Simulation summary

La3Au3Zn8 (#2), neutral zinc antisite on the lanthanum site (ZnLa) (17-fold site), simulation box of 28 atoms by r2SCAN => mean radial shift ⟨Δr⟩ of the defect's first neighbours (negative if inward) -0.079 Å, largest atomic shift in the host crystal 0.505 Å
Cd6S2Se3Te (#157) by r2SCAN => lattice parameter along the a axis 7.493 Å, length of lattice vector c 7.056 Å
Cd2AlBiO6 (R3) by HSE06 => calculated highest occupied to lowest unoccupied eigenvalue gap 2.167 eV
InSn2Sb3 (#139), sulfur-on-antimony substitution (SSb) (next to 1 In and 5 Sn), on 1 of 15 sublattice sites by v2-sregTM (remark: doubtful) => near-Fermi-level density of states (DOS, window half-width ≈ 0.4 eV) 0.462 states/eV per atom